Calculated properties

Within r2SCAN+U, NpCrCaO6 [No. 163] is found to have a magnetic polarization J of 0.29 T.
Cu4PtO5 [P2/m] was studied in r2SCAN, where its electron effective mass along [010] equals 1.3 m_0, its electron mass 21° off the a-axis equals 8.6 m_0 and its electron effective mass along an axis tilted 9 degrees from [101] equals 14 m_0.
Within r2SCAN, ScAgBaS3 [No. 11] is found to have a hydrostatic pressure coefficient of the energy gap of -15.0 meV/GPa, a calculated slope of Eg versus the natural logarithm of volume of 0.80 eV, a calculated logarithmic volume derivative of the minimum direct bandgap of 0.40 eV and a bulk modulus −V(∂P/∂V) of 52.9 GPa.
Within r2SCAN, BeAg3F5 [No. 140] is found to have a ⟨V_Bader⟩(Ag) of 17.1 Å3, a ⟨V_Bader⟩(Be) of 1.3 Å3 and a ⟨V_Bader⟩(F) of 11.9 Å3.
SrRh2Bi2 [P21/m] was studied in r2SCAN, where its 4d orbital population per Rh atom (occupied states) equals 8.6, its normalized first moment of the occupied Rh 4d projected density of states about EF equals -2.12 eV, its 6s orbital population per Bi atom (occupied states) equals 1.7, its normalized first moment of the occupied Bi 6s projected density of states about EF equals -11.40 eV, its 6p orbital population per Bi atom (occupied states) equals 3.5 and its normalized first moment of the occupied Bi 6p projected density of states about EF equals -3.34 eV.
Sn2PdRh3La2 [No. 156] was studied in r2SCAN, where its spectral reflectance R(λ) at 450 nm equals 48 %, its spectral reflectance R(λ) at 550 nm equals 50 %, its spectral reflectance R(λ) at 633 nm equals 52 % and its spectral reflectance R(λ) at 650 nm equals 52 %.
Within r2SCAN, Sn3Zr10Sb3 [No. 189] is found to have a Re(ε) at 633 nm of 1.4 and a dielectric loss factor ε″ at 633 nm wavelength of 18.
Within r2SCAN, ScS [No. 194] is found to have a spectral reflectance R(λ) at 450 nm of 21 %, a spectral reflectance R(λ) at 550 nm of 43 %, a spectral reflectance R(λ) at 633 nm of 56 % and a spectral reflectance R(λ) at 650 nm of 58 %.
Within HSE06, BeLi2B2O5 [No. 15] is found to have a calculated band gap Eg of 7.53 eV.
Nb6C2N [No. 164] was studied in r2SCAN, where its imaginary part of the interband dielectric function at 3 eV equals 18 and its imaginary part of the interband dielectric function at 5 eV equals 12.
Within r2SCAN, InNi4Y4 [No. 12] is found to have a V/N of 20.1 Å^3/atom.
V2Bi4O11 [No. 1] was studied in r2SCAN+rVV10, where its hydrostatic pressure coefficient of the energy gap equals -56.4 meV/GPa, its calculated slope of Eg versus the natural logarithm of volume equals 1.75 eV, its calculated logarithmic volume derivative of the minimum direct bandgap equals 2.44 eV and its bulk modulus −V(∂P/∂V) equals 31.0 GPa.
Co2YGe4 [No. 62] was studied in r2SCAN, where its electronic density of states at the Fermi level N(EF) equals 0.29 per eV per atom.
Zn2LiNaBr6 [No. 15] was studied in r2SCAN+rVV10 shifted to the HSE06 gap, where its refractive index extrapolated to infinite wavelength equals 1.83, its high-frequency dielectric constant ε∞ equals 3.33, its refractive index at 589 nm equals 1.86, its birefringence Δn at long wavelengths equals 0.007, its double refraction for 589 nm light equals 0.007 and its νd equals 31.
Within r2SCAN, ordered Ta0.5Nb0.5Co [No. 11] is found to have an elastic constant C44 of 121 GPa, an elastic constant C55 of 57.0 GPa, an elastic constant C66 of 132 GPa, an elastic constant C15 of 52.7 GPa, an elastic constant C25 of -6.8 GPa and an elastic constant C35 of -31.0 GPa.
In2Pd4YBa [No. 187] was studied in r2SCAN, where its zz component of the In electric-field-gradient tensor in its principal axis system equals 18.9 ×10²¹ V/m², its η of the EFG at In equals 0.00, its absolute value of the nuclear quadrupole coupling constant of indium equals 352 MHz and its maximum indium nuclear quadrupole resonance (NQR) frequency equals 58.7 MHz.
Rb2KInCl6 [P21/c] was studied in r2SCAN+rVV10, where its shortest In–Cl distance equals 2.52 angstrom, its shortest K–Cl distance equals 2.98 angstrom and its shortest Rb–Cl distance equals 3.26 angstrom.
Within r2SCAN+U+rVV10, Fe2Na2Cl7 [No. 4] is found to have a 3d orbital population per Fe atom (occupied states) of 6.0, a normalized first moment of the occupied Fe 3d projected density of states about the VBM of -4.92 eV, a 3p orbital population per Cl atom (occupied states) of 5.6 and a normalized first moment of the occupied Cl 3p projected density of states about the VBM of -2.56 eV.
Within r2SCAN+rVV10, Bi12Pd4Ba [No. 204] is found to have a spectral reflectance R(λ) at 450 nm of 60 %, a spectral reflectance R(λ) at 550 nm of 62 %, a spectral reflectance R(λ) at 633 nm of 67 % and a spectral reflectance R(λ) at 650 nm of 67 %.
NaClF5 [Cmcm] was studied in r2SCAN, where its V/N equals 14.7 Å^3/atom.
Within r2SCAN, AgPd4Y5 [No. 123] is found to have a mean ε2 over 800–2500 nm (interband only, no Drude term) of 10.
Within r2SCAN+U, KPuO2 [R-3m] is found to have an energy above the convex hull of 0.0 meV/atom and a crystal density of 7.48 g/cm3.
AlGaZnZr [No. 47] was studied in r2SCAN, where its zz component of the Al electric-field-gradient tensor in its principal axis system equals 2.90 ×10²¹ V/m², its η of the EFG at Al equals 0.33, its absolute value of the nuclear quadrupole coupling constant of aluminum equals 10.3 MHz and its maximum aluminum nuclear quadrupole resonance (NQR) frequency equals 3.02 MHz.
Within r2SCAN+rVV10, NpTlSe2F [No. 11] is found to have an electron effective mass along [010] of 3.8 m_0.